Within optB88-vdW//rev-vdW-DF2, the reaction AlCl* + H* → Al* + HCl* on Al-terminated Ni2Al3(10-11) (remark: the same calculation in rev-vdW-DF2 missed its lab check; probably too high; only an estimate, as no saddle converged) is found to have an activation barrier from the separately adsorbed reactants of 2.40 eV.

Within r2SCAN+rVV10, the band of the Si-C stretch of CH3 bonded to Si (one mode per cell) at the reacting site before the step F* + SiMe3* → SiMe3F (earlier: SiMe3F dissociates at its bond to F) on bare molybdenum (110) substrate (lateral cell size 1.1 nm²) (remark: such values missed their lab check in r2SCAN+rVV10) is found to have a harmonic wavenumber of 664 cm-1.